Calculated properties

| Formula | Symmetry | Case | Theory | Remark | Result |
|---|---|---|---|---|---|
| LiAl₃ | I4/mmm, #139 | - | DFT (PBE) | - | N(E) within ~0.2 eV of EF 0.333 states/eV per atom; average band velocity magnitude at EF 11.06 10⁵ m/s |
| In₂CO | P-6m2, #187 | - | DFT (PBEsol) | - | N(E) within ~0.2 eV of EF 0.127 states/eV per atom |
| NbMnGe | P-62m, #189 | - | DFT (PBE) | - | N(E) within ~0.2 eV of EF 0.664 states/eV per atom; spin polarization near EF 25.44 %; maximum local spin moment 0.939 Bohr magnetons |
| AuBiAsCl | R3m | sheet, 4 layers | PBE+D3(BJ) | - | N(E) within ~0.2 eV of EF 0.632 states/eV per atom |
| Zn2Al5 | C2/m | (100) surface, 9.4 Å film | DFT (PBE) | - | N(E) within ~0.2 eV of EF 0.431 states/eV per atom |
| (110)-oriented AuCu₂Al surface | Pmmm, #47 | film 6.6 angstroms in thickness | vdW-DF2 | - | N(E) within ~0.2 eV of EF 0.372 states/eV per atom |
| CoPdNi | - | slab cut parallel to the (11-20) plane, approx. thickness 8 Å, Pt instead of the outermost Pd | PW91 | - | N(E) within ~0.2 eV of EF 1.218 states/eV per atom; spin polarization near EF -73.06 %; maximum local spin moment 2.053 Bohr magnetons |
| (110)-oriented alpha-tantalum surface | - | film 7.0 angstroms in thickness | DFT (PBEsol) | - | N(E) within ~0.2 eV of EF 1.260 states/eV per atom |
| (110)-oriented LuReNiAl surface | F-43m, #216 | film 8.9 angstroms in thickness | PBE+rVV10L | - | N(E) within ~0.2 eV of EF 1.038 states/eV per atom |
| WTiO4 | Pmma | (100) surface, 5.9 Å film | r2SCAN meta-GGA | - | N(E) within ~0.2 eV of EF 0.166 states/eV per atom |
| Ru₂Al₃ | - | slab cut parallel to the (001) plane, approx. thickness 7 Å, Co instead of the outermost Al | DFT (PBE) | - | N(E) within ~0.2 eV of EF 1.550 states/eV per atom; spin polarization near EF -31.87 %; maximum local spin moment 2.077 Bohr magnetons |
| 4Hb-tantalum diselenide | P6₃/mmc, #194 | 2D form, 2-layer | DFT-LDA | - | N(E) within ~0.2 eV of EF 0.678 states/eV per atom |
| (010)-oriented PdNiGaAs surface | Pmn2₁, #31 | film 5.6 angstroms in thickness | DFT-LDA | doubtful | N(E) within ~0.2 eV of EF 0.474 states/eV per atom |
| Zr2Ti2NbN5 | Immm | (010) surface, 4.4 Å film | DFT (PBE) | - | N(E) within ~0.2 eV of EF 0.572 states/eV per atom |
| (001)-oriented gamma-TiCu surface | P4/nmm, #129 | film 5.8 angstroms in thickness | DFT (PBE) | - | N(E) within ~0.2 eV of EF 2.293 states/eV per atom |
| (001)-oriented NbPS surface | Immm, #71 | film 17.9 angstroms in thickness | r²SCAN+rVV10 | - | N(E) within ~0.2 eV of EF 0.392 states/eV per atom |
| (001)-oriented LaCoAl₄ surface | Pmma, #51 | film 20.8 angstroms in thickness | DFT (PBE) | - | N(E) within ~0.2 eV of EF 0.344 states/eV per atom |
| (110)-oriented HfTiN₂ surface | P4/mmm, #123 | film 4.4 angstroms in thickness | DFT (PBE) | - | N(E) within ~0.2 eV of EF 0.557 states/eV per atom |
| (101)-oriented CoNiSi₄ surface | P4/mmm, #123 | film 6.2 angstroms in thickness | DFT (PBE) | doubtful | N(E) within ~0.2 eV of EF 0.225 states/eV per atom |
| Ni₃IrGe₂Si₂ | I4mm, #107 | - | r2SCAN meta-GGA | - | N(E) within ~0.2 eV of EF 0.225 states/eV per atom |
| (010)-oriented TaWMo₂ surface | Cmm2, #35 | film 6.8 angstroms in thickness | DFT (PBE) | - | N(E) within ~0.2 eV of EF 0.961 states/eV per atom |
| (001)-oriented orthorhombic Ti₃Sn surface | - | film 9.4 angstroms in thickness | r²SCAN+rVV10 | - | N(E) within ~0.2 eV of EF 1.246 states/eV per atom |
| FeRh | - | (110) film, about 10 Å thick, with In for the outermost Fe | DFT (PBEsol) | - | N(E) within ~0.2 eV of EF 0.719 states/eV per atom; spin polarization near EF -41.17 %; maximum local spin moment 3.138 Bohr magnetons |
| (010)-oriented MnCoP surface | Pnma, #62 | film 6.8 angstroms in thickness | PW91 | - | N(E) within ~0.2 eV of EF 0.684 states/eV per atom; spin polarization near EF -17.45 %; maximum local spin moment 3.076 Bohr magnetons |